DFT results

Q: What does PBEsol give for CuPt in P-6m2 (remark: doubtful: it includes the strain energy of another functional's geometry)?
A: The formation energy is -0.11 eV/atom.

Task: estimate the LDA result for Cd2VAsO7 in C2/m (C2/m order with 100% unlike pairs).
Answer: formation energy -1.82 eV/atom

Task: estimate the PBE result for Sn3HfO8 in Pm.
Answer: formation energy -1.88 eV/atom

Q: What does PBEsol give for TaHfN in Pmn21 (Pmn21 order with 42% unlike pairs)?
A: The formation energy is -1.23 eV/atom.

Q: What does WC give for NbTaP2 in Imm2?
A: The formation energy is -1.06 eV/atom.

Task: estimate the PET-MAD-S 1.6+D3(BJ) (machine-learned potential) result for PtAg2F6 in P-3m1.
Answer: formation energy -1.44 eV/atom

Task: estimate the r2SCAN+SOC result for Zn6SeS2Te3 in P31m.
Answer: formation energy -0.68 eV/atom

Q: What does PBEsol give for LiZr in P4/nmm (remark: doubtful: it relaxed to a cell whose proportions differ from the given one's by over 8%)?
A: The formation energy is 0.09 eV/atom.

Task: estimate the PBE result for Cs4SnS4 in P-43m.
Answer: formation energy -1.00 eV/atom

Q: What does r2SCAN+D3(BJ) give for titanium tetrachloride in C2/c (remark: doubtful: it includes the strain energy of another functional's geometry)?
A: The formation energy is -1.87 eV/atom.

Q: What does SevenNet-l3i5 (machine-learned potential) give for LuAlMgO4 in I4mm?
A: The formation energy is -2.44 eV/atom.

Task: estimate the LDA result for CoInK2F6 in Fm-3m (remark: doubtful: it includes the strain energy of another functional's geometry).
Answer: formation energy -2.49 eV/atom